La2IrSi2 [Fdd2] by PBE -> net magnetic moment μ 0.00 Bohr magnetons per atom
KAl2F7 [I4/mmm] by r²SCAN -> formation enthalpy -3.52 eV/atom
LiFeTiO4 [Imma] by r2SCAN+U -> formation enthalpy -2.51 eV/atom
CuScPN3 [Cc] by HSE06 -> atomic volume 11.2 Å³/atom
rhenium(IV) oxide (ReO2) [I4/mcm] by PBE -> formation enthalpy -0.47 eV/atom [experimental value: ReO2 (phase not stated): formation enthalpy = -451.76 kJ/mol (298 K)]
lithium metaniobate (LiNbO3) [P21/m] by r2SCAN+rVV10 -> density 4.27 g/cm³, cohesive energy E_c 6.18 eV/atom [experimental value: LiNbO3 (R3c): density = 4700 kg/m³, or 4.7 g/cm³ (single crystal, trigonal 3m)]
Hf4SnB4S [P-6m2] by r²SCAN -> net magnetic moment μ 0.00 Bohr magnetons per atom
rhombohedral lead scandium tantalum oxide by r2SCAN+rVV10 -> net magnetic moment μ 0.00 Bohr magnetons per atom
WMoH2Br4 [C2/m] by r2SCAN+U -> net magnetic moment μ 0.00 Bohr magnetons per atom
HgBrF [Pnma] by r²SCAN -> formation enthalpy -1.08 eV/atom
YCrFeSi2 [I-4m2], j: 0.62, double counting: fixed, kelvin: 600 by PBEsol+DMFT at 600 K with J = 0.62 eV and a fixed double counting, paramagnetic -> PM-state E_gap (DMFT) 0.0 eV, largest long-time local moment (z component, paramagnetic DMFT) 1.8 μB, maximum instantaneous local moment along a single axis (DMFT) 2.59 μB
lanthanum oxide bromide (LaOBr) [P4/nmm] by DD-r2SCANH with spin-orbit coupling -> difference between the lowest direct and fundamental band gaps (E_dir − E_g) in DD-r2SCANH 0.00 eV